Calculations on monoclinic BaSnHgO2Cl2 (Cm) with HSE06 yield a calculated band gap of 3.38 eV. With HSE06, we obtain for orthorhombic IrPd2Al4 (Cmmm) a calculated band gap of 0.00 eV. With HISS, we obtain for orthorhombic ordered W0.5Mo0.5Pt (Pmmm) (at the lattice parameters of WMoRh2) a calculated band gap of 0.00 eV. With PBEsol, we obtain for monoclinic ordered CdSnP1.5Sb0.5 (C2) (biaxially strained by +1.5% in the (010) plane) (remark: doubtful: the gap is so narrow that the bands may be crossed or inverted) a calculated band gap of 0.07 eV. Calculations on YCu4Ga2 (I4/mmm) (on the lattice of YCu4Al2) with HSE06 yield a calculated band gap of 0.00 eV. Calculations on tetragonal KBiTi2O6 (P4mm) with TASK yield a calculated band gap of 3.34 eV. Experiment gives K0.5Bi0.5TiO3 (alloy, P4mm) an optical gap of 3.01 eV (ceramic, direct, (αhν)^2 plot, UV-visible Tauc plot). Calculations on orthorhombic ordered Cd0.5Mg0.5S0.5Te0.5 (Pmm2) (biaxially strained by -2.25% in the (100) plane, cell otherwise fixed) with TM yield a calculated band gap of 1.19 eV. With HSE06, we obtain for cubic Al3Co4Si4 (I-43m) a calculated band gap of 0.00 eV. Calculations on rhombohedral Sc4PdNi2Cu (R-3m) (biaxially strained by +1% in the (10-10) plane, cell otherwise fixed) with HSE06 yield a calculated band gap of 0.00 eV. Calculations on monoclinic Mg2Sn3O8 (C2/m) with OFR2 yield a calculated band gap of 2.47 eV. With PBEsol+DMFT, we obtain for orthorhombic CoIrGe2 (Pmc21) a calculated band gap of 0.00 eV. With HSE06, we obtain for rhombohedral ordered Mg0.2Cd0.4Zn0.4O (R3m) a calculated band gap of 1.76 eV.